First-principles data

When subsurface interstitial H under the Rh(111) surface (1.8 H atoms/nm², most stable site up to 2.15 Å deep) is calculated with rev-vdW-DF2, the height of H above the clean surface's top atoms is -0.68 Å, the distance from H to the nearest Rh is 1.79 Å and the Bader charge of H is -0.08 e. We ran PBEsol on rescaled r2SCAN geometries on a free-standing (110) slab, 0.63 nm thick, of cubic ruthenium monoaluminide [Pm-3m, no. 221] (thickness: 3 atomic layers, adsorbate: Cl (ordered, top side only), coverage: 7.9 atoms/nm²) (remark: not checked against measurements; the adsorbed atoms are so close that they probably repel and overlap) and found that its adsorption energy per Cl atom (against ½ Cl2, negative if bound, without zero-point energy) is -2.00 eV. When a Si dangling bond (backed by two Ge and one O) near the interface of HfO2/SiO2 on Si0.75Ge0.25(001) strained to Si (0.4 Å into the Si0.75Ge0.25 from interface 4, the lower (001) face of Si0.75Ge0.25 against SiO2, total charge -1, reaction: Si-H → bare Si + H in a nearby bond) is calculated with HSE06 (remark: one path at one site in one model; the bonds that change differ from those named; this method missed its lab check), the energy of the transition state relative to the neutral passivated site alone and an electron at the conduction edge of Si0.75Ge0.25 is 2.41 eV and the energy of the final state relative to the neutral passivated site alone and an electron at the conduction edge of Si0.75Ge0.25 is 1.76 eV. We ran r²SCAN on hexagonal strontium platinum arsenide (SrPtAs) [P63/mmc, no. 194] (r2SCAN-optimized geometry) and found that its product ρλ of resistivity and mean free path (constant mean free path, along a) is 10.7 ×10⁻¹⁶ Ω m², its product ρλ of resistivity and mean free path (constant mean free path, along c) is 86.0 ×10⁻¹⁶ Ω m² and its product ρλ of resistivity and mean free path (constant mean free path, from the conductivity's mean over directions) is 15.1 ×10⁻¹⁶ Ω m². We ran r²SCAN on the Σ59 (553)[1-10] symmetric tilt grain boundary in CsCl-type IrAl (remark: not checked against measurements) and found that its grain boundary energy is 1.461 J/m² and its excess volume per area is 0.56 Å. We ran r2SCAN with HSE06 band edges on a substitutional P impurity at the O site in B-diniobium pentoxide (at the 4e position coordinated by 2 Nb atoms, mean bond length 1.93 Å, optimal growth conditions for incorporation, with P and O chemical potentials of -1 and -3.19 eV referenced to the pure elements) (remark: not checked against measurements) and found that its formation energy with Fermi level at valence band top (charge +5) is -12.32 eV and its formation energy with Fermi level at valence band top (charge +2) is -2.26 eV. When a Zn atom (bonded to 4 O at 1.94 to 2.08 Å) in In-Ga-Zn oxide (amorphous, 4:2:3 metal atomic ratio) (defect-free quenched configuration #6) is calculated with HSE06 on r2SCAN geometries (remark: such values missed their lab check; a learned potential made the glass), the quadrupole coupling C_Q of ⁶⁷Zn is -21.8 MHz. When S-for-Si substitution at the (110) twin boundary of MnP-structure NiSi (areal solute density 1.47 atoms/nm²) is calculated with LAK + Landauer transport (remark: the same calculation in r2SCAN missed its lab check on pure metals' clean boundaries; may not be converged), the specific resistance added to the clean boundary's is 0.21 fΩ m², the specific resistance is 1.40 fΩ m², the mean electron reflection probability is 45.6 % and the Landauer conductance per area is 0.3257 ×10¹⁵ S/m². When a Ga atom (bonded to 4 O; 2.82 Å from the defect) at interstitial H (charge +1; as a hydroxyl; nearest metals In at 2.8 Å, In at 2.8 Å, Ga at 2.8 Å, In at 2.9 Å and Ga at 2.9 Å) in low-density amorphous InGaZnO4 (4.75 g/cm³) is calculated with r²SCAN (remark: not checked against measurements; a learned potential made the glass; without the cell's charged background, about 0.2 eV higher per unit of positive charge; with the core hole its sign may differ), the initial-state Ga 1s binding-energy shift (relative to its element's mean in the defect-free film) is -0.01 eV and the initial-state Ga 1s binding-energy shift (relative to the same atom without the defect) is 0.13 eV. When the reaction Ga(hfac)3* → Ga(hfac)3(g) at the added Ga atom (originally bonded to 6 F) on GaF3(01-12) with an extra GaF3 formula unit (surface unit cell of 2.01 nm²) is calculated with RPBE//r2SCAN+rVV10 (remark: not checked against measurements; a state may be metastable), the desorption energy of the etch product is -1.75 eV. When a TiF3 adsorbate on γ-phase TiAl(110) with Al termination is calculated with RPBE//rev-vdW-DF2 (remark: the same calculation in rev-vdW-DF2 missed its lab check on binding energies; may include the slab's own magnetism), the harmonic free energy of adsorption at 10 Pa (200 °C) is -0.41 eV, the harmonic free energy of adsorption at 10 Pa (300 °C) is -0.13 eV and the harmonic free energy of adsorption at 10 Pa (400 °C) is 0.15 eV. We ran PBEsol ΔSCF on r2SCAN+rVV10 geometries on a Cl atom (in Cl3Hf; bonded to Hf; accepting an H bond from O; one of 3 alike) of the adsorbed product of the step O-H* + HfCl4 → O-HfCl3* + HCl on Si0.5Ge0.5(100), with OH on each dimer's Si and H on its Ge, on alternate sides of the row (coverage 0.82 per nm²) (remark: not checked against measurements; one random arrangement of the alloy; the product may have lower forms) and found that its core-level Cl 2p3/2 binding-energy shift (relative to Cl bonded to Hf in gaseous HfCl4) is -1.72 eV. We ran ωB97M(2) with measured sublimation enthalpies and rev-vdW-DF2's formation energy of the solid on the reaction 31 NiCp2(g) + 12 SiCl4(g) + 55 H2(g) → Ni31Si12(s) + 62 CpH(g) + 48 HCl(g) (remark: the same calculation in ωB97M-V missed its lab check) and found that its reaction enthalpy at 298 K is 20.07 eV. We ran r2SCAN+rVV10 on Cl-adsorbed Al(100) (θ = 0.8 Cl/nm², initially adsorbate-free surface) (surface unit cell of 1.27 nm²) and found that its mean Bader charge before the modification (surface Al bonded to 1 Cl of the added atoms) is 0.00 e, its mean Bader charge after the modification (surface Al bonded to 1 Cl of the added atoms) is 0.40 e, its mean length of the intact back bonds to Al before the modification (surface Al bonded to 1 Cl of the added atoms) is 2.839 Å and its mean length of the intact back bonds to Al after the modification (surface Al bonded to 1 Cl of the added atoms) is 2.868 Å. We ran r2SCAN+rVV10 on wurtzite Al0.67Sc0.33N with B on 2.08% of the cation sites (stress-free, one quasi-random Al31Sc16BN48 cell, lowest unconstrained path found for polarization reversal in 48 formula units) and found that its volume per cation site (at the transition state) is 23.03 Å³, its c/a ratio (at the transition state) is 1.502 and its calculated band gap (at the transition state) is 3.2 eV. When the aqueous reaction HF + H4O7Si4 (SMILES O[Si]12O[SiH]3O[SiH](O[SiH](O3)O1)O2) → H5FO7Si4 (SMILES O[SiH]1O[SiH]2O[SiH](O1)O[Si](O)(F)O2) (1 M in pure H2O, no dissociation, no explicit solvent waters) is calculated with ωB97M-V/C-PCM//B3LYP-D4 (remark: checked against only a few measurements), the Gibbs energy of reaction at 25 °C is -75.8 kJ/mol. When the bound vacancy–fluorine pair in cubic nickel [Fm-3m, no. 225] (ferromagnetic phase, 9 Ni in the first shell of F, counting vacancy creation, F2 gas as the fluorine source) is calculated with r2SCAN on rescaled RPBE geometries (remark: not checked against measurements; this functional tends to overestimate metals' moments), the solution energy (without zero-point energy) is 0.24 eV and the solution energy (with zero-point energy from RPBE) is 0.23 eV. When a shorted capacitor of wurtzite AlN (0001) between IrAl(110) electrodes (8 cation planes thick, CsCl-type IrAl strained to fit the film, abrupt single-domain model, polarized from bottom to top, with one N moved from the film's outermost layer into the electrode at the bottom interface, one per 83 Å², neutral cell, planes counted from the interface that the polarization points away from) is calculated with r2SCAN+rVV10 (remark: not checked against measurements; the electrode is strained by up to 5.8%; an electrode reconstructed), the out-of-plane polar cation-anion offset in cation plane 1 is 0.54 Å, the out-of-plane polar cation-anion offset in cation plane 2 is 0.59 Å, the out-of-plane polar cation-anion offset in cation plane 3 is 0.59 Å, the out-of-plane polar cation-anion offset in cation plane 4 is 0.59 Å, the out-of-plane polar cation-anion offset in cation plane 5 is 0.59 Å and the out-of-plane polar cation-anion offset in cation plane 6 is 0.59 Å. We ran ωB97M-V//ωB97X-D3(BJ) on the gas-phase dissociation SbH2(iPr)⁻ → SbH(iPr)⁻ + H (remark: not checked against measurements; the ion is at best metastable) and found that its dissociation energy at 0 K is 0.94 eV. We ran PBE0-D3(BJ)//ωB97X-D3(BJ) on the gas-phase dissociation tBuOH → (CH3)2COH + CH3 (parent molecule: tert-butanol) (remark: not checked against measurements) and found that its bond dissociation energy at 0 K is 3.42 eV. We ran RPBE//r2SCAN+rVV10 on the reaction SiH2(g) → SiH2* (addition to dangling bonds; the Si atom bridges the two sites) at the two atoms of one dimer (bare Ge and bare Ge) on otherwise Cl-covered Ge(001)-2×1 (2.56 nm² cell) (remark: not checked against measurements; a structure isn't fully relaxed) and found that its reaction energy (from the separated reactants to the product) is -2.39 eV. When tetragonal Ba-Pt-Cd compound BaPt2Cd4 [P42/mnm, no. 136] (r2SCAN-optimized geometry) is calculated with HSE06 + Boltzmann transport with a constant mean free path (remark: not checked against measurements), the transverse orbital magnetoresistance Δρ/ρ (averaged over three axes, with field times mean free path at 100 T nm) is 4.1 %, the transverse orbital magnetoresistance Δρ/ρ (averaged over three axes, with field times mean free path at 1000 T nm) is 76 %, the longitudinal orbital magnetoresistance Δρ/ρ (averaged over three axes, with field times mean free path at 100 T nm) is 1.5 % and the longitudinal orbital magnetoresistance Δρ/ρ (averaged over three axes, with field times mean free path at 1000 T nm) is 26 %. We ran r2SCAN+rVV10 on the band of the Si-H stretch of SiH2 bonded to Cl and O (2 modes per cell) at the reacting site after the step O-H* + SiH2Cl2 → O-SiH2Cl* + HCl on hydroxylated α-Al2O3(0001), with 15.3 bridging OH per nm² (1.4 nm² cell) (remark: not checked against measurements; the product may have lower forms) and found that its infrared intensity (per cell, field normal to the surface) is 5.8 km/mol. We ran LC-ωPBE-D3(BJ)/SMD//B3LYP-D4 with no outer waters and a literature proton hydration energy on the aqueous equilibrium [Y(HO2)2(H2O)5]⁺ ⇌ [Y(HO2)2(OH)(H2O)3] + H2O + H⁺ (ligand, in any protonation state: peroxide) (remark: the same calculation in ωB97M-V/SMD missed its lab check; the method's mean absolute error on like measurements is 4.1 log units) and found that its pKa at 25 °C is 10.9. When a neutral P atom interacting with a neutral Ge atom in vacuum (CM-frame energies, classical scattering off the repulsive wall of the lowest electronic state found) is calculated with scalar-relativistic r2SCAN (remark: not checked against measurements), the momentum-transfer cross section (at 100 eV) is 3.25 Å², the momentum-transfer cross section (at 300 eV) is 1.89 Å², the momentum-transfer cross section (at 1000 eV) is 0.975 Å² and the momentum-transfer cross section (at 3000 eV) is 0.456 Å². We ran r2SCAN+rVV10 on a freestanding (011)-oriented antipolar Pbca HfO2 thin film with a thickness of 3 cation layers (Miller indices referred to a 10.0 × 5.2 × 5.0 Å cell, clean surface) (remark: not checked against measurements; the film left that phase as it relaxed, and what it became depends on the search) and found that its mean cation Bader charge in cation layer 1 (counted from the surface, mean of both faces) is 2.61 e and its mean cation Bader charge in cation layer 2 (counted from the surface, mean of both faces) is 2.57 e. We ran RPBE + defect scattering theory on a substitutional Hf atom in cubic copper [Fm-3m, no. 225] and found that its residual resistivity in the dilute limit is 10.1 μΩ cm per at.%. We ran harmonic free energies on optB88-vdW//rev-vdW-DF2 on atomic I adlayer on Si-terminated NiSi2(111) (1.15 nm² surface supercell) (remark: not checked against measurements; rough, and ignores reactions) and found that its equilibrium coverage (400 °C, under 10 Pa of I2) is 6.1 per nm². When one H2O molecule in bond-switch-generated a-SiO2 of normal density (lowest-energy site in one cell, centered 2.67 Å from the nearest atom of the pristine glass, shortest contact H–O 1.87 Å) is calculated with rev-vdW-DF2 on r2SCAN+rVV10 geometries (remark: not checked against measurements; the glass is a bond-switching model), the solution energy (from the free gas, negative if bound) is -0.48 eV. We ran r2SCAN+rVV10 on the reaction GeH4(g) → GeH3* + H* (dissociative adsorption; GeH3 goes to the Si adatom and H to the Si rest atom) at an adatom and the nearest rest atom (bare Si and bare Si) on bare Si(111)-(2×2) surface with adatoms (surface cell area 1.54 nm²) and found that its Ge-Si distance at the transition state (a bond that the reaction forms) is 2.94 Å, its H-Si distance at the transition state (a bond that the reaction forms) is 1.87 Å, its Ge-H distance at the transition state (a bond that the reaction breaks) is 1.75 Å and its lower bound on the transition state's imaginary frequency is 727 cm-1. When one HF molecule in sp²-hybridized amorphous BN is calculated with transition-state theory on PBE0-D3(BJ) on r2SCAN+rVV10 geometries (remark: not checked against measurements; the glass is a bond-switching model; may hold only below about 10^2 Pa; for the intact gas, which may also react with the glass; may be too low, as a cell with no path isn't counted; uncertain by an order of magnitude or more; a real film may be far more permeable; in some cells the gas reacts beyond the saddle), the log10 of the permeability in mol/(m s Pa) (dilute gas, 25 °C, median over 2 cells) is -37.3. When α-MgPd3 (r2SCAN-optimized geometry) is calculated with LAK, the product ρλ of resistivity and mean free path (constant mean free path, along a) is 11.5 ×10⁻¹⁶ Ω m², the product ρλ of resistivity and mean free path (constant mean free path, along c) is 19.8 ×10⁻¹⁶ Ω m² and the product ρλ of resistivity and mean free path (constant mean free path, from the conductivity's mean over directions) is 13.4 ×10⁻¹⁶ Ω m².